Calculated properties

Co4PtGe (space group P-6m2) / MACE-MPA-0 (machine-learned potential) / C44: 26.49 GPa / Poisson's ratio from the Hill-averaged bulk and shear moduli: 0.389 / longitudinal wave speed cL in a polycrystal: 4.967 km/s / transverse wave speed cT in a polycrystalline solid: 2.115 km/s / Debye temperature from elastic wave velocities: 307.1 K
InGa2N2Sb (space group Imm2), -1% biaxial strain in the (001) plane / PBEsol / largest Ga–ligand distance in the first coordination shell: 1.920 angstrom / strain perpendicular to the (001) plane: 0.780 %
Fe3WSb4 (space group P2/m) / PBEsol / volumetric mass density: 9.757 g/cm^3 / average nearest-neighbor distance: 2.535 angstrom / cell length a: 4.990 angstrom / unit-cell parameter b: 3.975 angstrom / c-axis lattice parameter: 7.195 angstrom / conventional unit cell angle β: 90.57 deg
ZrPdSn (space group F-43m), +0.75% biaxial strain in the (111) plane / GW (G0W0@PBE) / calculated band gap: 0.61 eV
Sr2HfSnO6 (space group C2/m), +2% biaxial strain in the (001) plane, other dimensions held / HSE06@PBE / calculated band gap: 5.15 eV
HfTaNbC3 (space group P3m1) / MACE-MPA-0 (machine-learned potential) / bulk modulus K: 331 GPa
YSc2InN4 (space group I-4m2) / WC / effective mass of electrons: 0.30 m₀
ordered Ta0.5Nb0.5C (space group P3m1) / PBE / volume per atom: 13.2 Å³/atom